First-principles data

DFT-r2SCAN gives Pt2RhAs4P2 [Pbca, No. 61] (slab: large) an adsorption energy of H less that of S by r2SCAN of -0.39 eV.